monoclinic Li3WO4(OH) [Cc] / r²SCAN / energy of formation -2.17 eV/atom
Lu2V3Ge4 [Pnma] / r²SCAN / energy of formation -0.66 eV/atom
rhombohedral Ba2CaC6O6N6 [R-3] / r²SCAN / energy of formation -1.38 eV/atom
tetragonal Sr5La2Sc2Ti4V2Sb2O17 [I4/mmm] / r²SCAN / energy of formation -3.08 eV/atom
Bi2TeSe5 [R-3m] / r2SCAN+rVV10 / energy of formation -0.27 eV/atom
Cu2Sb-type MnAlGe [P4/nmm] / r²SCAN / energy of formation -0.20 eV/atom
orthorhombic Y4AgGa3 [Imm2] / r²SCAN / energy of formation -0.63 eV/atom
V5Os3B12 [P-6m2] / r²SCAN / energy of formation -0.59 eV/atom
monoclinic BaSrBiF7 [C2/m], no spin / r²SCAN / energy of formation -3.59 eV/atom
orthorhombic CuIn2Si2N5 [Cmc21] / r2SCAN+rVV10 / energy of formation -0.63 eV/atom
trigonal Nb4Mn6ZnAl [P-3m1] / r²SCAN / energy of formation -0.13 eV/atom
orthorhombic Bi2O3 (bismuth oxide) [Fdd2] / r²SCAN / energy of formation -1.20 eV/atom; vs experiment: Bi2O3 (P21/c): formation enthalpy -573.9 kJ/mol